Computed values

Within PBEsol on HSE06 geometries, an Al substitutional on Hf (Al_Hf) in hafnium oxide (HfO2) (Pca21) (charge 0, spin 1/2, about C1 symmetry, nucleus: O with 1 Al at 1.97 Å and 2 Hf at 2.36 to 2.44 Å, with the most spin) (remark: a lower, rearranged state exists; the electron may be partly the host's own) is found to have a ¹⁷O isotropic hyperfine coupling constant of -27.2 MHz, an anisotropic ¹⁷O hyperfine coupling constant b (A∥ = a + 2b) of -91.4 MHz, a ¹⁷O nuclear quadrupole coupling e²Qq/h of -8.86 MHz and a site spin magnetisation (Voronoi-cell integration) of 0.612 electrons.